Computed values

TaSn (I4/mmm)
functional: DFT (PBEsol)
density of states within about 0.2 eV of the Fermi level: 0.759 states/eV per atom
mean Fermi velocity: 4.054 10⁵ m/s

ZrSnSSe3 (Cm), -0.8% biaxial strain in the (100) plane
functional: v2-sregTM
density of states within about 0.2 eV of the Fermi level: 0.168 states/eV per atom

Ni3Si4 (C2/m), +2.4% biaxial strain in the (010) plane, other dimensions held
functional: DFT (PBEsol)
density of states within about 0.2 eV of the Fermi level: 0.336 states/eV per atom
energy relative to the unstrained cell: 16.89 meV/atom
mean in-plane stress, positive in tension: 8.634 GPa

HfRhAgSn (F-43m), on the lattice of TiRhAgSn
functional: r²SCAN+SOC
density of states within about 0.2 eV of the Fermi level: 0.216 states/eV per atom

monoclinic ordered Tl2S0.5Se0.5 (C2/m, No. 12), -0.8% biaxial strain in the (010) plane
functional: r²SCAN+rVV10
density of states within about 0.2 eV of the Fermi level: 0.064 states/eV per atom

tetragonal Ru5Pt4 (I4/mmm, No. 139)
functional: DFT (r2SCAN)
density of states within about 0.2 eV of the Fermi level: 0.851 states/eV per atom

tetragonal YCu2Si2 (I4/mmm, No. 139), at 16 GPa
functional: DFT (PBEsol)
density of states within about 0.2 eV of the Fermi level: 0.221 states/eV per atom

tetragonal YMnCuAs2 (I-4m2, No. 119), on the lattice of YMnCuP2
functional: DFT (r2SCAN)
remark: doubtful: it relaxed to a cell whose proportions differ from the given one's by over 8%
density of states within about 0.2 eV of the Fermi level: 0.536 states/eV per atom
spin polarisation near the Fermi level: -35.67 %
largest spin moment on one atom: 3.425 μB

tetragonal Pd2C (I4/mcm, No. 140)
functional: DFT (r2SCAN)
remark: doubtful
density of states within about 0.2 eV of the Fermi level: 0.466 states/eV per atom

TiFeGe (P63/mmc)
functional: optB88-vdW
density of states within about 0.2 eV of the Fermi level: 0.860 states/eV per atom

orthorhombic CoReO4 (Cmmm, No. 65)
functional: LDA+U
density of states within about 0.2 eV of the Fermi level: 0.389 states/eV per atom

Co2CuAl3 (P4/mmm), +1.5% biaxial strain in the (100) plane, other dimensions held
functional: DFT (r2SCAN)
density of states within about 0.2 eV of the Fermi level: 0.394 states/eV per atom
energy relative to the unstrained cell: 6.315 meV/atom
mean in-plane stress, positive in tension: 5.456 GPa

tetragonal VAg6In (P4/mmm, No. 123)
functional: r²SCAN+rVV10
remark: not the ground state
density of states within about 0.2 eV of the Fermi level: 0.393 states/eV per atom
spin polarisation near the Fermi level: 15.00 %
largest spin moment on one atom: 2.858 μB

rhombohedral ordered In0.5Ga0.5As (R-3m, No. 166), +1.5% biaxial strain in the (11-20) plane
functional: BLYP
density of states within about 0.2 eV of the Fermi level: 0.568 states/eV per atom
mean Fermi velocity: 7.433 10⁵ m/s

monoclinic Au3Cu7 (C2/m, No. 12)
functional: BEEF-vdW
density of states within about 0.2 eV of the Fermi level: 0.276 states/eV per atom

monoclinic Rh5Ge (C2/m, No. 12), +3% biaxial strain in the (001) plane
functional: DFT (PBEsol)
density of states within about 0.2 eV of the Fermi level: 1.248 states/eV per atom
energy relative to the unstrained cell: 32.98 meV/atom
mean in-plane stress, positive in tension: 12.09 GPa

rhombohedral RuPt2AgCu4 (R-3m, No. 166)
functional: DFT (r2SCAN)
density of states within about 0.2 eV of the Fermi level: 0.502 states/eV per atom
spin polarisation near the Fermi level: -57.83 %
largest spin moment on one atom: 1.768 μB

tetragonal Fe5Al4Ge (P4/mmm, No. 123)
functional: hybrid DFT (HSE06)
remark: doubtful: the cell isn't fully relaxed
density of states within about 0.2 eV of the Fermi level: 0.301 states/eV per atom
spin polarisation near the Fermi level: -15.67 %
largest spin moment on one atom: 2.887 μB

LaCo2 (Fd-3m), spins ferromagnetic
functional: DFT-LDA
density of states within about 0.2 eV of the Fermi level: 1.414 states/eV per atom
largest spin moment on one atom: 0.000 μB

tetragonal Au5Ga3 (P4/mmm, No. 123)
functional: PBEsol+D3
density of states within about 0.2 eV of the Fermi level: 0.313 states/eV per atom

tetragonal W2Ta3Ni (P4/mmm, No. 123), +4.5% shear strain between [001] and [100]
functional: r²SCAN+SOC
density of states within about 0.2 eV of the Fermi level: 0.913 states/eV per atom
energy relative to the unstrained cell: 7.217 meV/atom
shear stress: 3.234 GPa

monoclinic Si7C (Pm, No. 6), +3% biaxial strain in the (100) plane
functional: MS-B86bl
density of states within about 0.2 eV of the Fermi level: 0.044 states/eV per atom

tetragonal Fe3Ni2 (P4/mmm, No. 123), +0.8% uniaxial strain along [100]
functional: hybrid DFT (HSE06)
density of states within about 0.2 eV of the Fermi level: 0.436 states/eV per atom
spin polarisation near the Fermi level: -57.79 %
largest spin moment on one atom: 3.213 μB
expt.: unstrained Fe0.6Ni0.4 (alloy, Fm-3m): ordered moment = 2.44 μB (polycrystal, for Fe, 298 K, disordered, neutron scattering)

Co7Ni2Cu (P3m1)
functional: DFT (r2SCAN)
density of states within about 0.2 eV of the Fermi level: 0.677 states/eV per atom
spin polarisation near the Fermi level: -61.50 %
largest spin moment on one atom: 1.887 μB

tetragonal TaRu8 (I4/mmm, No. 139), +0.5% uniaxial strain along [001]
functional: DFT (r2SCAN)
density of states within about 0.2 eV of the Fermi level: 1.087 states/eV per atom
energy relative to the unstrained cell: 0.313 meV/atom
uniaxial stress, positive in tension: 1.528 GPa

orthorhombic Hf4TiAl3 (Fmmm, No. 69), +3% biaxial strain in the (001) plane
functional: TM
density of states within about 0.2 eV of the Fermi level: 1.027 states/eV per atom

tetragonal W2CrMo (P4/mmm, No. 123)
functional: LDA (VWN)
density of states within about 0.2 eV of the Fermi level: 0.578 states/eV per atom
mean Fermi velocity: 5.233 10⁵ m/s

monoclinic La3In4Ge2 (C2/m, No. 12)
functional: DFT (r2SCAN)
density of states within about 0.2 eV of the Fermi level: 0.357 states/eV per atom
shear modulus (Hill average): 36.92 GPa
Young's modulus (Hill average): 91.14 GPa
Poisson's ratio (Hill average): 0.234
longitudinal speed of sound in a polycrystal: 3.969 km/s
transverse speed of sound in a polycrystal: 2.338 km/s

monoclinic V5Pd (C2/m, No. 12), -0.75% biaxial strain in the (001) plane
functional: DFT (PBEsol)
density of states within about 0.2 eV of the Fermi level: 0.894 states/eV per atom
energy relative to the unstrained cell: 1.463 meV/atom
mean in-plane stress, positive in tension: -2.440 GPa

La2Au6Tl (P-3m1)
functional: hybrid DFT (HSE06)
density of states within about 0.2 eV of the Fermi level: 0.377 states/eV per atom
shear modulus (Hill average): 17.86 GPa
Young's modulus (Hill average): 50.06 GPa
elastic constant C11: 99.75 GPa
elastic constant C12: 67.06 GPa
elastic constant C13: 79.62 GPa

tetragonal In5N3As2 (I4/mmm, No. 139), at 12 GPa
functional: LAK
density of states within about 0.2 eV of the Fermi level: 0.172 states/eV per atom

tetragonal Ru2CuAl (P4/mmm, No. 123)
functional: DFT-LDA
density of states within about 0.2 eV of the Fermi level: 0.793 states/eV per atom
shear modulus (Hill average): 118.8 GPa
Young's modulus (Hill average): 307.8 GPa
elastic constant C11: 460.1 GPa
elastic constant C12: 84.52 GPa
elastic constant C13: 210.4 GPa